DFT results

PBEsol gives KBaBiZrO₆ in F-43m a formation energy of -2.30 eV/atom.
r2SCAN gives Hf7TeO16 in P21 a formation energy of -3.44 eV/atom.
r2SCAN gives CoTi₃O₇ in P-1 a formation energy of -2.91 eV/atom.
r2SCAN predicts that ordered Sr₀.₅Ca₀.₅O₂ in C2/m has a formation energy of -2.09 eV/atom.
r2SCAN+rVV10 gives EuHg₂₃Cd₈S₃₂ in P-42m a formation energy of -0.40 eV/atom.
r2SCAN+rVV10 gives RbLa₄InTe₄ in C2/m a formation energy of -1.54 eV/atom.
r2SCAN predicts that KSn₂Ge₃ in Cmcm has a formation energy of -0.10 eV/atom.
r2SCAN gives Ti₂W₂Au₂C₃ in P-3m1 a formation energy of -0.42 eV/atom.
r2SCAN+rVV10 gives ThCu₂P₂ in P-3m1 a formation energy of -0.87 eV/atom.
r2SCAN gives CuAg₅ in C2/m a formation energy of 0.06 eV/atom.
r2SCAN gives Bi₂ScZr₄N₄ in P-3m1 a formation energy of -1.52 eV/atom.
r2SCAN+rVV10 predicts that CsSc₃Sb₂Te₂ in R-3m has a formation energy of -1.29 eV/atom.
r2SCAN gives Yb₂LuTaO₆ in P2₁/c a formation energy of -3.45 eV/atom.
HSE06 predicts that NaLiCaSiTe₄ in P2₁/m has a formation energy of -0.82 eV/atom.
r2SCAN predicts that InAlO₃ in R3c has a formation energy of -2.53 eV/atom.
r2SCAN gives Hf3NiSb7 in Pnma a formation energy of -0.43 eV/atom.
r2SCAN predicts that tetragonal perovskite BaTiO₃ has a formation energy of -3.41 eV/atom. Experimentally, BaTiO3 (P4mm) has a formation enthalpy of -1659.8 kJ/mol (298 K).
r2SCAN+rVV10 gives LaTeF in P4/nmm a formation energy of -3.06 eV/atom.
r2SCAN gives TiCl₃F in I4₁/a a formation energy of -2.25 eV/atom.
r2SCAN predicts that SiO₂ in C2/m has a formation energy of -3.00 eV/atom. Experiment gives SiO2 (phase not stated) a formation enthalpy of -217.7 kcal/mol (298 K, crystalline).
HSE06 gives TlAuS₂ in P4/mbm a formation energy of -0.18 eV/atom.
r2SCAN predicts that Rb₄TiNb₁₈O₄₉ in Immm has a formation energy of -2.87 eV/atom.
r2SCAN predicts that Ba₅Sn₂O₉ in I4/mmm has a formation energy of -2.62 eV/atom.
r2SCAN+rVV10 gives In2AlSb3 in Cmc21 a formation energy of -0.21 eV/atom.